Calculated properties

| formula | case | theory | remark | result |
|---|---|---|---|---|
| Ge(110):H | reaction SnH4(g) + H* → SnH3* + H2(g) (exchange with a surface group; the two bonds swap partners) at a surface Ge atom, 1.36 nm² cell | HSE06-D3(BJ)//r²SCAN+rVV10 | not checked against measurements | activation energy from the adsorbed state 1.79 eV; transition state energy with respect to the isolated reactants 1.53 eV; energetic span δE, max(E_j − E_i) with state j after state i, desorption included 1.79 eV |
| otherwise H-covered Si(110) | reaction GeH4(g) → GeH3* + H* (dissociative adsorption) at two top atoms that surface each other across a trough (bare Si and bare Si), 1.25 nm² cell | r²SCAN+rVV10 | this method missed its lab check on barriers; a barrierless path may exist; the saddle may be that of another motion | activation energy from the adsorbed state 0.02 eV; transition state energy with respect to the isolated reactants -0.08 eV; reverse barrier height E_b,rev 2.41 eV; max(E_j − E_i) over all states i and later states j of the reaction path 0.02 eV |
| amorphous SiO2 with a surface OH density of 4.1 nm⁻² | etch step (*O)SiF3 + CH2F2(g) → *OCH2F + SiF4(g) (CH2F2 breaking the last Si-O back bond; once the site has reacted with 2 HF), at the Si that starts bonded to F at 1.56, F at 1.57, F at 1.57 and O at 1.60 Å, whose 1.60 Å bond breaks, 1.45 nm² cell | HSE06-D3(BJ)//r²SCAN+rVV10 with a ωB97M-V cluster correction | r2SCAN+rVV10 missed its lab check on barriers; one patch of a glass that a learned potential made; one site of one small amorphous model; the surface is metastable, as it has a lower form | activation energy from the adsorbed state 2.12 eV; barrier height relative to the separated reactants 1.82 eV; reverse barrier from the adsorbed products 2.03 eV; maximum energy increase from any state to any later state along the reaction path, counting desorption 2.12 eV |
| clean TiN(100) | reaction [C2H5O]* + MoCl5 → Cl* + [C2H5O]MoCl4 at a full inhibitor layer of ethanol (bound by EtOH → C2H5O* + ½ H2; 6.7 per nm²), 1.78 nm² cell | rev-vdW-DF2//r²SCAN+rVV10 | not checked against measurements; from a constrained structure, not a true saddle; the adsorbed precursor is ionized, so this holds only at about one per cell | activation barrier from the adsorbed state 2.21 eV |